compound; space group; functional; average net Bader charge per Au atom [e]; average net Bader charge per In atom [e]; average net Bader charge per Ge atom [e]
Au5In2Ge2; C2/m, #12; r²SCAN; -0.52; 0.79; 0.51